optB88-vdW run on Zn2CdSTe2 (space group I-4m2), [001] axis strained uniaxially by +1.5% finished: computed electronic band gap = 0.61 eV
DFT-HSE06 run on CuLiAuPSe4 (space group I-4), [001] axis strained uniaxially by +1.5% finished: computed electronic band gap = 1.43 eV
HSE06+D3(BJ) run on Rh3P3I4Cl2 (space group Cm) finished: RhPCl2–RhPI2 mixing energy (P3m1 endmembers as reference) = 0.273 meV per atom
DFT-r2SCAN run on PtRuP (space group F-43m) finished: ΔEf = -0.54 eV/atom